compound, space group, case, functional, remark, result, measured
potassium lithium fluoride (KLi2F3), Immm, -, DFT-r2SCAN, -, conduction-band effective mass 0.64 m₀, -
intermetallic Rh4AgLi, Pmmm, +3.6% shear strain between [010] and [001], HISS+SOC, -, calculated VBM–CBM gap 0.00 eV, -
La4Se3S, Pm-3m, -, r2SCAN-L, "doubtful: the k-mesh, or the interpolation on it, may be too coarse", density of states N(E) averaged over approximately EF ± 0.2 eV 0.562 states/eV per atom, -
lutetium indium selenide (LuInSe2), R3m, -0.5% biaxial strain in the (0001) plane, DFT-r2SCAN, -, mean atomic volume 27.4 Å³ per atom, -
Nb1 S4 Te2 W2, Cm, at 4.5 GPa, BEEF-vdW, -, density of states N(E) averaged over approximately EF ± 0.2 eV 0.464 states/eV per atom, -
intermetallic La2AgZn3, P-6m2, -, HISS+SOC, doubtful: it relaxed to a cell whose proportions differ from the given one's by over 8%, calculated VBM–CBM gap 0.00 eV, -
barium lanthanum palladium phosphide (BaLaPd2P2), P-3m1, -, DFT-HSE06, -, lowest Γ-point phonon frequency excluding acoustic modes (imaginary reported as negative) 68.23 cm-1, -
intermetallic Pt2CdCu, P4/mmm, -, DFT-PBEsol, -, orientation-averaged ρλ product 9.393 10⁻¹⁶ Ω m²; ρλ perpendicular to the c-axis 8.583 10⁻¹⁶ Ω m²; ρλ product along [001] 11.58 10⁻¹⁶ Ω m²; Poisson's ratio (Voigt–Reuss–Hill average) 0.358; polycrystalline longitudinal sound velocity 4.186 km s⁻¹; transverse acoustic velocity vT in polycrystalline form 1.968 km s⁻¹, -
orthorhombic tungsten phosphide, -, -2% biaxial strain in the (010) plane, r2SCAN-L, -, density of states N(E) averaged over approximately EF ± 0.2 eV 0.406 states/eV per atom; ΔE vs. the undeformed cell 17.42 meV/atom; mean in-plane normal stress in the tension-positive convention -9.200 GPa, -
intermetallic TaHfMoRh, P4mm, -, WC, -, density of states N(E) averaged over approximately EF ± 0.2 eV 0.539 states/eV per atom, -
lanthanum(III) oxide, R-3c, -, DFT-PBEsol, -, elastic constant C33 102.8 GPa; elastic constant C44 39.05 GPa; Poisson's ratio (Voigt–Reuss–Hill average) 0.327; polycrystalline longitudinal sound velocity 5.058 km s⁻¹; transverse acoustic velocity vT in polycrystalline form 2.564 km s⁻¹; Debye temperature from elastic constants 332.1 K, La2O3 (P-3m1): Debye temperature 433 K
magnesium indium telluride, I-42m, -, DFT-PBEsol, doubtful, average high-frequency dielectric constant 9.673; static refractive index n(0) averaged over directions 3.110, -
Ba2LuBiO6, Fm-3m, -, MACE-MPA-0 (machine-learned potential), -, mean atomic volume 16.0 Å³ per atom, -
N1 O1 Sb1, Cc, -, GLLB-SC, -, calculated min. direct gap 3.632 eV, -
Li1 O6 P2 Ru1, R3, -, PBEsol+DMFT, -, highest long-lived on-site d-electron moment in the paramagnetic (PM) phase 0.956 μ_B; largest instantaneous d-shell magnetic moment 1.375 μ_B, -
IrPd7, Fm-3m, -, DFT-PBEsol, -, polycrystalline longitudinal sound velocity 4.920 km s⁻¹; transverse acoustic velocity vT in polycrystalline form 2.344 km s⁻¹; Debye temperature from elastic constants 322.3 K, -